compound	space group	theory	mean distance from the Rb site to its 10 nearest neighbours [Å]
Rb3Bi2	C2/c	PBEsol	3.967